| Compound | Symmetry | Case | Functional | ΔH_f [eV per atom] |
|---|---|---|---|---|
| SrBi2S4 | Pnma | spin-paired calculation | r2SCAN | -0.96 |
| Be4BN2 | R-3m | - | r2SCAN | -0.65 |
| CdAl2S4 (cadmium thioaluminate) | Pc | - | r2SCAN | -1.16 |
| RbGaO2 | Pbca | - | r2SCAN+rVV10 | -2.05 |